Simulation summary

r²SCAN gives a single HfOI2 sheet adopting the NbOI2 crystal structure (relaxed from a polar start) (remark: the same calculation in r2SCAN+rVV10 missed its lab check; it has no polar well) a metal-site polar displacement along the M–O chains of 0.000 angstrom.
r²SCAN+rVV10 predicts that an NbOI2-type monolayer of ZrOF2 (relaxed from a polar start) (remark: this method missed its lab check; it has no polar well; another form is lower than the polar one) has a metal-site polar displacement along the M–O chains of -0.001 angstrom.
PBEsol gives an NbOI2-type monolayer of TaOClBr (Cl above, Br below) (relaxed from a polar start) (remark: the same calculation in r2SCAN+rVV10 missed its lab check; it has no polar well) a metal-site polar displacement along the M–O chains of 0.000 angstrom.